Calculated properties

* tungsten(IV) sulfide (WS<sub>2</sub>) [P6<sub>3</sub>/mmc, #194], neutral W vacancy, biaxially strained by -1.5% in the (0001) plane, cell of 24 atoms: PBE+D3(BJ) (remark: doubtful) total magnetic moment per cell 0.002 μB
* BiSbSeTe2 [R3m]: PET-OMat-S+D3(BJ) (machine-learned potential) Hill-averaged shear modulus G<sub>H</sub> 22.25 GPa, VRH Young's modulus 57.18 GPa, elastic constant C<sub>11</sub> 82.70 GPa, elastic constant C<sub>12</sub> 26.36 GPa, elastic constant C<sub>13</sub> 33.39 GPa, elastic constant C<sub>33</sub> 53.49 GPa
* Y8Bi3SbS6 [P-6m2]: PBEsol volume 27.0 A^3/atom
* Li<sub>3</sub>Mg<sub>2</sub>, (110) thin film, roughly 9 Å in thickness, outermost Li sites occupied by Sc: PBE workfunction 3.31 eV
* ZrTi<sub>2</sub>N<sub>3</sub> [Immm, #71], (010) face, 4.4 Å slab: LDA workfunction 2.96 eV
* Cs<sub>2</sub>FI [P4/mbm, #127], I-site Te, sublattice concentration 1/8: LDA total magnetic moment per cell 1 μB, largest on-site spin moment 0.722 μB
* ZnTe [F-43m], (110) surface, 13.1 Å film: bond-order (force field) E<sub>surf</sub> 0.74 J/m^2 [experiment: surface energy = 0.56 J/m² ((110) face, fracture energy, fracture experiments)]
* MoNbS<sub>2</sub>Se<sub>2</sub> [P-6m2, #187], Se-site P, sublattice concentration 1/8: PBE+D3(BJ) substitutional energy 1.36 eV